perovskite SrTiO3 with 2 Ga substituting for Ti and 1 O vacancy per 4 formula units, lowest arrangement found, stress-free, space group Amm2, pseudocubic axes a ≤ b ≤ c, single domain at 0 K and fixed strain
functional: LDA
remark: the same calculation in r2SCAN+rVV10 missed its lab check; its symmetry isn't settled; omits the quantum motion that keeps real SrTiO3 non-polar
permittivity between fields of ±1 MV/cm (along b): 62.2
polarization induced by 1 MV/cm (along b): 5.42 μC/cm²
energy density stored at 1 MV/cm (along b): 2.67 J/cm³

perovskite phase of SrTiO3, (001) film clamped to the lattice of LaNiO3, space group I4cm, pseudocubic axes a ≤ b, single domain at 0 K and fixed strain
functional: LDA
remark: the same calculation in r2SCAN+rVV10 missed its lab check; seems to include a switch that may be irreversible; the cell is polar, so this may be a frozen ferroelectric's response; omits the quantum motion that keeps real SrTiO3 non-polar
permittivity between fields of ±1 MV/cm (normal to the film): 295
polarization induced by 1 MV/cm (normal to the film, in the stiffer sense): 4.71 μC/cm²
energy density stored at 1 MV/cm (normal to the film, in the stiffer sense): 2.23 J/cm³

perovskite phase of PbTiO3, (001) film at +2% biaxial strain, space group Amm2, pseudocubic axes a ≤ b, single domain at 0 K and fixed strain
functional: PBEsol
remark: the same calculation in r2SCAN+rVV10 missed its lab check; the cell is polar, so this may be a frozen ferroelectric's response
permittivity between fields of ±1 MV/cm (normal to the film): 119
polarization induced by 1 MV/cm (normal to the film): 10.48 μC/cm²
energy density stored at 1 MV/cm (normal to the film): 5.18 J/cm³

perovskite phase of PrAlO3, unstressed R-3c cell, pseudocubic setting a ≤ b ≤ c, monodomain, constant strain, 0 K
functional: r2SCAN+rVV10 with PBEsol's Born charges and ε∞
remark: not checked against measurements
permittivity between fields of ±1 MV/cm (along c): 23.2
polarization induced by 1 MV/cm (along c): 1.97 μC/cm²
energy density stored at 1 MV/cm (along c): 0.99 J/cm³

rutile TiO2, stress-free, space group I212121, the ideal rutile cell's axes a ≤ b, single domain at 0 K and fixed strain
functional: PBEsol
remark: the same calculation in r2SCAN+rVV10 missed its lab check; its symmetry isn't settled; undoped rutile TiO2 comes out much too soft
permittivity between fields of ±1 MV/cm (along c): 415
polarization induced by 1 MV/cm (along c): 36.67 μC/cm²
energy density stored at 1 MV/cm (along c): 11.54 J/cm³

rutile TiO2 with 1 Ti replaced by In and 1 by Sb in a supercell of 8 formula units, minimum-energy arrangement among those tried, cell and ions relaxed to zero stress, Cm, a ≤ b along the undistorted rutile axes, single-domain state, fixed cell, 0 K
functional: LDA
remark: the same calculation in r2SCAN+rVV10 missed its lab check; the cell is polar, so this may be a frozen ferroelectric's response; undoped rutile TiO2 comes out much too soft
permittivity between fields of ±1 MV/cm (along c): 119
polarization induced by 1 MV/cm (along c, in the stiffer sense): 8.91 μC/cm²
energy density stored at 1 MV/cm (along c, in the stiffer sense): 4.19 J/cm³
polarization induced by 1 MV/cm (along c, in the softer sense): 12.03 μC/cm²
energy density stored at 1 MV/cm (along c, in the softer sense): 6.17 J/cm³

Ca-doped SrTiO3 perovskite (7 Ca replacing Sr per 8 f.u.), one quasi-random cell, stress-free, space group Pm, pseudocubic axes a ≤ b ≤ c, single domain at 0 K and fixed strain
functional: PBEsol
remark: the same calculation in r2SCAN+rVV10 missed its lab check; functionals disagree on how polar it is; seems to include a switch that may be irreversible; the cell is polar, so this may be a frozen ferroelectric's response; omits the quantum motion that keeps real SrTiO3 non-polar
permittivity between fields of ±1 MV/cm (along b): 225
polarization induced by 1 MV/cm (along b, in the stiffer sense): 13.18 μC/cm²
energy density stored at 1 MV/cm (along b, in the stiffer sense): 4.74 J/cm³
polarization induced by 1 MV/cm (along b, in the softer sense): 26.50 μC/cm²
energy density stored at 1 MV/cm (along b, in the softer sense): 5.63 J/cm³

Hf-doped CaTiO3 perovskite (7 Hf replacing Ti per 8 f.u.), single quasirandom supercell, lattice fixed at its zero-stress parameters, P-1 phase, a ≤ b ≤ c in pseudocubic notation, single-domain state at 0 K
functional: PBEsol
remark: not checked against measurements; r2SCAN+rVV10 overestimates undoped CaTiO3's permittivity
permittivity between fields of ±1 MV/cm (along a): 57.4
polarization induced by 1 MV/cm (along a): 5.00 μC/cm²
energy density stored at 1 MV/cm (along a): 2.46 J/cm³

rock-salt MgO supercell with 8 of its 16 Mg atoms replaced by Be, single SQS cell clamped at its stress-free shape and volume, P1 space group, pseudocubic setting with a ≤ b ≤ c, one domain, T = 0 K
functional: LDA
remark: not checked against measurements; the rock-salt cell is probably only metastable; r2SCAN+rVV10 misses the rise in permittivity seen in real (Be,Mg)O films
permittivity between fields of ±1 MV/cm (along a): 15.6
polarization induced by 1 MV/cm (along a, in the stiffer sense): 1.22 μC/cm²
energy density stored at 1 MV/cm (along a, in the stiffer sense): 0.60 J/cm³
polarization induced by 1 MV/cm (along a, in the softer sense): 1.36 μC/cm²
energy density stored at 1 MV/cm (along a, in the softer sense): 0.70 J/cm³

perovskite phase of SrSnO3, (001) thin film at a biaxial misfit strain of +1%, Pnma symmetry, a ≤ b in pseudocubic notation, single-domain state at 0 K, mechanically clamped
functional: LDA
remark: not checked against measurements
permittivity between fields of ±1 MV/cm (normal to the film): 16.2
polarization induced by 1 MV/cm (normal to the film): 1.35 μC/cm²
energy density stored at 1 MV/cm (normal to the film): 0.67 J/cm³

perovskite SrTiO3 with 4 Zr for Ti in 8 formula units, one quasi-random cell, stress-free, space group Cc, pseudocubic axes a ≤ b ≤ c, single domain at 0 K and fixed strain
functional: PBEsol
remark: the same calculation in r2SCAN+rVV10 missed its lab check; seems to include a switch that may be irreversible; the cell is polar, so this may be a frozen ferroelectric's response; omits the quantum motion that keeps real SrTiO3 non-polar
permittivity between fields of ±1 MV/cm (along a): 175
polarization induced by 1 MV/cm (along a, in the stiffer sense): 5.48 μC/cm²
energy density stored at 1 MV/cm (along a, in the stiffer sense): 2.62 J/cm³
polarization induced by 1 MV/cm (along a, in the softer sense): 25.34 μC/cm²
energy density stored at 1 MV/cm (along a, in the softer sense): 8.27 J/cm³